| Crystal | Symmetry | Functional | Result |
|---|---|---|---|
| NiMnO2F2 | P2/c | r²SCAN+U | root-mean-square displacement of oxygen atoms along a at 298 K 0.075 Å; rms vibrational amplitude of O in the b direction at 298 K 0.076 Å; u_rms,∥c(O, 298 K) 0.066 Å; root-mean-square displacement of fluorine atoms along a at 298 K 0.086 Å; rms vibrational amplitude of F in the b direction at 298 K 0.079 Å; u_rms,∥c(F, 298 K) 0.080 Å |
| Al1 Mg1 O5 P1 | #14 | r²SCAN | root-mean-square displacement of phosphorus atoms along a at 298 K 0.067 Å; rms vibrational amplitude of P in the b direction at 298 K 0.065 Å; u_rms,∥c(P, 298 K) 0.071 Å; root-mean-square displacement of oxygen atoms along a at 298 K 0.092 Å; rms vibrational amplitude of O in the b direction at 298 K 0.086 Å; u_rms,∥c(O, 298 K) 0.090 Å |